First-principles data

r2SCAN predicts that TaPd2Ni (P4/mmm) (-2.4% biaxial strain in the (001) plane) has a cell length a of 3.738 Å, a c-axis length of 4.001 Å, a crystallographic density Dx of 13.44 g cm⁻³, an average nearest-neighbor distance ⟨dNN⟩ of 2.643 Å, a d_min(Ta–first shell) of 2.643 Å and a longest center-to-vertex distance in the Ta coordination polyhedron of 2.738 Å. HSE06 gives InGa4PAs4 (R3m) a cell length a of 4.044 Å, a c-axis length of 49.74 Å, a crystallographic density Dx of 5.122 g cm⁻³, an average nearest-neighbor distance ⟨dNN⟩ of 2.450 Å, a d_min(In–first shell) of 2.558 Å and a longest center-to-vertex distance in the In coordination polyhedron of 2.633 Å.